Calculated properties

PBEsol predicts that BeGeHgSe<sub>4</sub> [I-4, No. 82] has a min. optical phonon freq. at Γ (imag. as negative) of 51.78 cm⁻¹. PBEsol gives Ca<sub>2</sub>SSe [R-3m, No. 166] (+0.75% equibiaxial strain in (0001)) a min. optical phonon freq. at Γ (imag. as negative) of 148.3 cm⁻¹, a mean electronic dielectric constant ε<sub>∞</sub> of 5.521, an average lattice thermal conductivity at room temperature of 9.022 W/m·K, a lattice thermal conductivity perpendicular to the c axis at room temperature of 9.079 W/m·K, a κ<sub>L</sub>,c(300 K) of 8.906 W/m·K and an isotopically pure lattice thermal conductivity κ<sub>pure</sub> at room temperature, averaged over x, y and z of 9.519 W/m·K. r2SCAN gives dicobalt carbide [Pnnm, No. 58] (-0.75% equibiaxial strain in (001)) a min. optical phonon freq. at Γ (imag. as negative) of 144.5 cm⁻¹. PBEsol predicts that Ni<sub>2</sub>P<sub>2</sub>Sc [P-3m1, No. 164] has a min. optical phonon freq. at Γ (imag. as negative) of 146.1 cm⁻¹, a basal-plane resistivity due to electron-phonon scattering at room temperature of 23.70 micro-ohm cm, a c-axis resistivity due to electron-phonon scattering at room temperature of 26.77 micro-ohm cm, a dimensionless electron–phonon coupling λ<sub>el</sub>-ph of 0.443 and a 300 K electron mean free path of 5.077 nm. SevenNet-l3i5 (machine-learned potential) gives LiNOSn [R3m, No. 160] a min. optical phonon freq. at Γ (imag. as negative) of 120.1 cm⁻¹. PBEsol predicts that Zr4V3CrGe4 [C2/m] (at 15 GPa) has a min. optical phonon freq. at Γ (imag. as negative) of -35.80 cm⁻¹. HISS predicts that CaF<sub>6</sub>NaRb<sub>2</sub> [Fm-3m, No. 225] (pressure: 9 GPa) has a min. optical phonon freq. at Γ (imag. as negative) of -87.06 cm⁻¹. HISS predicts that Ag<sub>4</sub>CaP<sub>2</sub> [Cmmm, No. 65] has a min. optical phonon freq. at Γ (imag. as negative) of 69.35 cm⁻¹. HSE06 gives NbP<sub>2</sub>Sc [R-3m, No. 166] (with the lattice vectors of ScZrP<sub>2</sub>) a min. optical phonon freq. at Γ (imag. as negative) of 132.9 cm⁻¹. MACE-MPA-0 (machine-learned potential) gives Be<sub>3</sub>CdS<sub>3</sub>Se [Pmm2, No. 25] (uniaxially strained by +3% along [100]) a min. optical phonon freq. at Γ (imag. as negative) of 69.12 cm⁻¹. r2SCAN predicts that ScRh2In [Fm-3m] has a min. optical phonon freq. at Γ (imag. as negative) of 165.6 cm⁻¹. r2SCAN gives chalcostibite copper antimony disulfide (uniaxially strained by -2.4% along [010]) a min. optical phonon freq. at Γ (imag. as negative) of 36.44 cm⁻¹.